Simulation summary

Compound  Case  Method  Remark  Transition level above valence band of 4H-SiC (+1/-1) [eV]
H interstitial at SiO₂/4H-SiC interfaces on the two polar faces  4.7 Å into the 4H-SiC from interface 2, the C face, (000-1), of 4H-SiC against SiO2, bonded to 1 C + 1 Si at charge +1, bonded to 3 Si at charge -1  TASK  one site in one model; the same calculation in HSE06 missed its lab check  1.49